Calculations on a neutral N interstitial in LaY2Pd9 (space group P4/mmm) (24-atom cell) with r2SCAN meta-GGA yield a maximum host-atom displacement of 0.132 Å.
With r2SCAN meta-GGA, we obtain for the neutral B interstitial (Bᵢ) in HfCrFeAl intermetallic (space group No. 216) (32-atom host supercell) (remark: doubtful) a maximum host-atom displacement of 0.528 Å.
Calculations on the neutral Cu interstitial (Cuᵢ) in ordered Mg₀.₅Cd₀.₁₂₅Zn₀.₃₇₅O (space group No. 156) (48-atom host supercell) with r2SCAN meta-GGA yield a maximum host-atom displacement of 1.317 Å.
Calculations on the neutral Mo vacancy (V_Mo) (site 2 of 2) in zirconium molybdenum nitride (ZrMoN₂) (space group No. 148) (48-atom host supercell) with r2SCAN meta-GGA (remark: doubtful: a reported test of magnetic order or of stability may not show what is said of it) yield a maximum host-atom displacement of 0.318 Å.